DFT results

At the r²SCAN+rVV10 level, a surface Si atom (bonded to 4 O, and to N of the adsorbate; 1.4 Å below the adsorbate-free surface's top heavy atom) beside intact adsorbed HfCp(NMe2)3 on dried amorphous SiO2 surface with strained, exposed Si and a free OH density of 1.4 nm⁻² (at a coverage of 0.69/nm²) (remark: one small patch, and a learned potential made the glass; the surface is metastable, as it has a lower form; partly dissociated, with a bond stretched by over 18%) shows a minimum Si–O bond length of 1.68 Å, a longest Si–O bond of 1.99 Å and a r(Si_surf–N_ads) of 1.84 Å.